Task: estimate the ωB97M-V//r2SCAN+rVV10 result for the reaction YBr2* + F* → Y vacancy + YFBr2(g) at a top Y atom (originally bonded to 8 F) on YF3(010) slab (1.66 nm² cell) (remark: not checked against measurements).
Answer: desorption energy of the etch product 6.55 eV

Q: What does r2SCAN give for an O atom (bonded to 1 In and 2 Zn; 2.89 Å from the defect) at an O vacancy (charge +2; the missing O was bonded to 4 In; nearest metals In at 2.6 Å, In at 2.7 Å, In at 2.7 Å, In at 2.8 Å and Zn at 3.4 Å) in amorphous indium-zinc oxide (1:1 In:Zn) (remark: not checked against measurements; a learned potential made the glass; includes a lasting rearrangement of the glass; without the cell's charged background, about 0.2 eV higher per unit of positive charge; with the core hole its sign may differ)?
A: The initial-state O 1s binding-energy shift (relative to its element's mean in the defect-free film) is -0.14 eV and the initial-state O 1s binding-energy shift (relative to the same atom without the defect) is 0.26 eV.

Q: What does r2SCAN with a full core hole give for an O atom (neighbours In at 2.09 Å (which has 5 O), In at 2.10 Å (5 O), In at 2.15 Å (5 O)) in a-InGaZnO (In:Ga:Zn = 3:1:2) (defect-free, quenched sample 6, 1 eV broadening, energy scale calibrated to ZnO's measured peak) (remark: such values missed their lab check; a learned potential made the glass)?
A: The peak energy of the O K-edge absorption (5th of 5 peaks) is 545.7 eV.

Q: What does r2SCAN give for interstitial Nb next to a vacancy of Co in CoSi2 (space group Fm-3m) (in a hole beside the vacant site)?
A: The relaxation volume (192-site supercell) is 15.6 Å³, the distance from the defect atom to the nearest Si atom is 2.48 Å, the distance from the Nb defect atom to the center of the vacant site is 2.63 Å and the Bader charge of the Nb defect atom is 0.88 e.

Task: estimate the r2SCAN with semicore states result for an O atom (bonded to 1 In, 1 Ga and 1 Zn at 1.80 to 2.12 Å) in a-InGaZnO4 obtained at a quenching rate of 3 K ps⁻¹ (defect-free, quenched sample 6) (remark: such values missed their lab check; a learned potential made the glass).
Answer: quadrupole coupling C_Q of ¹⁷O 4.72 MHz

Task: estimate the r2SCAN+rVV10//rev-vdW-DF2 result for *CH3OH + *F → *CH3O + *HF on Ir(100) (remark: not checked against measurements).
Answer: reaction energy (each species adsorbed separately) 0.11 eV

Task: estimate the r2SCAN with semicore states result for an O atom (bonded to 1 In and 3 Zn at 1.90 to 2.19 Å) in amorphous In-Ga-Zn oxide (In:Ga:Zn = 2:1:3) (defect-free, quenched sample 5) (remark: such values missed their lab check; a learned potential made the glass).
Answer: quadrupole coupling C_Q of ¹⁷O 3.74 MHz

Task: estimate the PBEsol on r2SCAN geometries result for yttrium impurity atoms dissolved in W (space group Pm-3n, cubic) (remark: the same calculation in r2SCAN missed its lab check on differences between solutes).
Answer: equilibrium activation energy of diffusion by vacancies, from its most stable site 5.84 eV

Q: What does r2SCAN give for interstitial Ag in a-SiOₓ with stoichiometry parameter x = 1.5 (charge -1, Fermi level at mid-gap, mean over cells' lowest sites) (remark: not checked against measurements; the glass is a bond-switching model)?
A: The solution energy (against bulk Ag) is 2.74 eV and the solution energy (against a free Ag atom) is -0.14 eV.

Q: What does PBEsol on r2SCAN geometries give for the recoil ejection of SiCl from the surface of Si(100)-(2×1), with one Cl on each dimer atom (kick 50° from the outward normal at a random open azimuth to the group SiCl as a whole, which has 3 Si-Si bonds to the surface and whose Si lies 1.94 Å below the highest atom, 1.18 nm² cell at 0 K) (remark: the same calculation in r2SCAN missed its lab check on differences between elements' cohesive energies)?
A: The frozen-atom removal energy (to take neutral SiCl far away with every atom frozen) is 6.16 eV.

Q: What does binary-encounter-Bethe (BEB) theory on Hartree-Fock orbitals with an ωB97M-V threshold give for gaseous W(CO)4(thf) (name: tetracarbonyl(tetrahydrofuran)tungsten) (remark: not checked against measurements)?
A: The total electron-impact ionization cross section at 50 eV is 24.4 Å², the total electron-impact ionization cross section at 70 eV is 26.6 Å², the total electron-impact ionization cross section at 100 eV is 26.7 Å², the total electron-impact ionization cross section at 200 eV is 22.1 Å², the total electron-impact ionization cross section at 500 eV is 13.5 Å² and the total electron-impact ionization cross section at 1000 eV is 8.29 Å².

Q: What does ωB97M-V with measured sublimation enthalpies give for the reaction RhCp(CO)2(g) + 29/4 O2(g) → Rh(s) + 7 CO2(g) + 5/2 H2O(g) (remark: this method missed its lab check)?
A: The reaction enthalpy at 298 K is -32.91 eV.